Calculated properties

Q: What does r2SCAN+rVV10 give for the reaction Ru(PhEt)(Et-chd) → Ru(PhEt)* + Et-chd (Ru(PhEt)(Et-chd) = (1-ethyl-1,4-cyclohexadiene)(ethylbenzene)ruthenium) on HfO2 (amorphous, bare surface) (cell footprint 1.19 nm²) (remark: not checked against measurements; one patch of a glass that a learned potential made)?
A: The ΔE, separated reactants → adsorbed products is -1.38 eV and the energy of the separated products relative to the separated reactants is -0.46 eV.